Within rSCAN, ordered K₀.₇₅Li₀.₂₅I [Pm3̄m, cubic] is found to have a hole mass (harmonic mean over directions) of 0.948 m_e.
TaSiN2 [P3m1] was studied in DFT-PBEsol, where its resistivity times mean free path, ρλ (mean over directions) equals 11.72 10⁻¹⁶ Ω m², its resistivity times mean free path, ρλ (in the basal plane) equals 8.756 10⁻¹⁶ Ω m², its resistivity times mean free path, ρλ (along c) equals 36.15 10⁻¹⁶ Ω m², its Poisson's ratio (Hill average) equals 0.279, its longitudinal speed of sound in a polycrystal equals 6.941 km/s and its transverse speed of sound in a polycrystal equals 3.841 km/s.